Calculations on Cl on O's site in amorphous In-Ga-Zn oxide (In:Ga:Zn = 2:3:1) (at an O site originally bonded to Ga at 1.83 Å, In at 2.01 Å, In at 2.33 Å) with DD-PBE0 (remark: a learned potential made the glass; not checked against measurements; one site in one model) yield a Fermi level, counted upwards from the conduction band minimum, at which the ion takes two electrons and parts into a neutral O vacancy and a distant ion (charge +1) of -0.77 eV. With HSE06 (relaxed in HSE06), we obtain for fluorine incorporated in place of oxygen in an amorphous InGaZnO4 network quenched at 3 kelvin per picosecond (averaged over sites) (remark: a learned potential made the glass; not checked against measurements; some of the neutral vacancies are shallow in r2SCAN, and may ionise in a larger cell) a Fermi level, counted upwards from the conduction band minimum, at which the ion takes two electrons and parts into a neutral O vacancy and a distant ion (charge +1) of 0.60 eV. With DFT (r2SCAN), we obtain for F on O's site in amorphous In-Zn oxide (In:Zn = 1:3) (at an O site originally bonded to Zn at 1.92 Å, Zn at 2.15 Å, In at 2.17 Å, In at 2.43 Å) (remark: a learned potential made the glass; not checked against measurements; one site in one model) a Fermi level, counted upwards from the conduction band minimum, at which the ion takes two electrons and parts into a neutral O vacancy and a distant ion (charge +1) of 1.00 eV. Calculations on O-site Cl in amorphous In-Ga mixed oxide ([In]:[Ga] = 1:1) (averaged over sites) with DD-PBE0 (remark: a learned potential made the glass; not checked against measurements; the sites that gave a value needn't be typical) yield a Fermi level, counted upwards from the conduction band minimum, at which the ion takes two electrons and parts into a neutral O vacancy and a distant ion (charge +1) of 0.29 eV. Calculations on F_O in amorphous In-Ga-Zn-O (In:Ga:Zn = 2:1:1) (at an O site with original In–O bond lengths of 2.02, 2.06 and 2.12 Å) with DFT (r2SCAN) (remark: a learned potential made the glass; not checked against measurements; one site in one model) yield a Fermi level, counted upwards from the conduction band minimum, at which the ion takes two electrons and parts into a neutral O vacancy and a distant ion (charge +1) of 0.70 eV. With DD-PBE0, we obtain for F_O in amorphous In-Ga-Zn-O (In:Ga:Zn = 1:4:1) (site: O, original bonds: O–Ga 1.81 Å, O–Ga 1.87 Å, O–Zn 1.94 Å) (remark: a learned potential made the glass; not checked against measurements; one site in one model) a Fermi level, counted upwards from the conduction band minimum, at which the ion takes two electrons and parts into a neutral O vacancy and a distant ion (charge +1) of -0.24 eV. Calculations on O-site F in amorphous In-Zn mixed oxide ([In]:[Zn] = 1:2) (at an O site originally bonded to Zn at 1.95 Å, In at 2.15 Å, In at 2.23 Å, Zn at 2.46 Å, In at 2.48 Å) with hybrid DFT (HSE06) (remark: a learned potential made the glass; not checked against measurements; one site in one model) yield a Fermi level, counted upwards from the conduction band minimum, at which the ion takes two electrons and parts into a neutral O vacancy and a distant ion (charge +1) of 1.24 eV. With HSE06 (relaxed in HSE06), we obtain for F_O in amorphous In-Ga-Zn-O (In:Ga:Zn = 1:3:6) (parent site O, CN = 4: Ga (1.84 Å), Zn (1.99, 2.01, 2.07 Å)) (remark: a learned potential made the glass; not checked against measurements; one site in one model) a Fermi level, counted upwards from the conduction band minimum, at which the ion takes two electrons and parts into a neutral O vacancy and a distant ion (charge +1) of 0.44 eV.